Calculated properties

## YGdH2I4 (P-6m2, #187)
HSE06 hybrid DFT results
calculated minimum direct band gap: 3.84 eV
calculated E_gap with SO coupling: 3.36 eV

## C15H18N2O2 (P1, #1)
HSE06 hybrid DFT results
calculated minimum direct band gap: 3.60 eV
calculated E_gap with SO coupling: 3.60 eV

## C10H10Cl2N6O2Zn (P21/m)
HSE06 hybrid DFT results
calculated minimum direct band gap: 3.85 eV
calculated E_gap with SO coupling: 3.83 eV

## HgK2S2 (Pbcm, #57)
HSE06 hybrid DFT results
calculated minimum direct band gap: 3.20 eV
calculated E_gap with SO coupling: 3.21 eV
calculated lowest direct bandgap including spin-orbit interaction: 3.21 eV

## Cu3Ca2O5 (Immm, #71)
HSE06 hybrid DFT results
calculated minimum direct band gap: 3.06 eV

## Sn3Sb4 (P-43m, #215)
HSE06 hybrid DFT results
calculated minimum direct band gap: 0.42 eV
calculated E_gap with SO coupling: 0.24 eV
calculated lowest direct bandgap including spin-orbit interaction: 0.26 eV

## MgSeF6 (P2_1/c, #14)
HSE06 hybrid DFT results
calculated minimum direct band gap: 6.03 eV
calculated E_gap with SO coupling: 5.87 eV

## K4CrS4 (P42/nmc)
HSE06 hybrid DFT results
calculated minimum direct band gap: 2.37 eV

## CaAl2O7B2 (R-3c, #167)
GW (G₀W₀@r2SCAN) results
calculated minimum direct band gap: 8.33 eV
Z_VBM: 0.80
spectral weight of the quasiparticle peak at the CBM: 0.88

## Zn2CdO3 (Cc, #9)
HSE06 hybrid DFT results
calculated minimum direct band gap: 1.72 eV
calculated E_gap with SO coupling: 1.70 eV

## YNiO3 (yttrium nickelate) (P6_3cm, #185)
HSE06 hybrid DFT results
calculated minimum direct band gap: 0.46 eV

## Cu3P11 (Cm, #8)
HSE06 hybrid DFT results
calculated minimum direct band gap: 1.79 eV
calculated E_gap with SO coupling: 1.39 eV